Calculated properties

monoclinic ZrO2 [P21/c], Si on Zr's site next to interstitial O, charge -1, spin 1/2, about C1 symmetry, nucleus: Zr with 7 O at 2.08 to 2.21 Å, 3.28 Å from the atom with the most spin | HSE06 hybrid DFT (remark: this charge is never the stable one; the isotropic part is numerically unsure by about 3 MHz; the isotropic part lacks core polarization) | principal ⁹¹Zr hyperfine value (smallest in size) 4.04 MHz | principal ⁹¹Zr hyperfine value (middle in size) 6.04 MHz | principal ⁹¹Zr hyperfine value (largest in size) 6.43 MHz
ZrSiO4 [I41/amd], Al on Si's site next to a vacancy of O, charge 0, spin 1/2, about Cs symmetry, nucleus: Zr with 8 O at 2.12 to 2.28 Å, 3.63 Å from the atom with the most spin | HSE06 hybrid DFT (remark: the isotropic part is numerically unsure by about 3 MHz; the isotropic part lacks core polarization) | principal ⁹¹Zr hyperfine value (smallest in size) -12.7 MHz | principal ⁹¹Zr hyperfine value (middle in size) -12.8 MHz | principal ⁹¹Zr hyperfine value (largest in size) -17.5 MHz
hafnium zirconium oxide HfZrO4 [Pc, monoclinic], lanthanum at the hafnium position complexed with lanthanum at the zirconium position (LaHf–LaZr), polar orthorhombic phase, Hf and Zr in alternate (001) planes, charge -1, spin 1/2, about C1 symmetry, nucleus: Zr with 7 O at 2.03 to 2.26 Å, 2.26 Å from the atom with the most spin | HSE06 hybrid DFT (remark: this charge is never the stable one; the defect's images may have set the spin's place; the isotropic part is numerically unsure by about 3 MHz; the isotropic part lacks core polarization) | principal ⁹¹Zr hyperfine value (smallest in size) 3.35 MHz | principal ⁹¹Zr hyperfine value (middle in size) 4.70 MHz | principal ⁹¹Zr hyperfine value (largest in size) 5.02 MHz